Simulation summary

ThAuSi (P6_3/mmc)
functional: r²SCAN
formation energy: -0.84 eV atom⁻¹

Mn3GeN (Cmcm)
functional: PBE
formation energy: -0.12 eV atom⁻¹

NaAgZn2F6 (Fm-3m)
functional: r²SCAN
atomic volume: 12.6 Å3/atom

W2Ni2BeSi (Cmcm)
functional: r²SCAN
atomic volume: 11.6 Å3/atom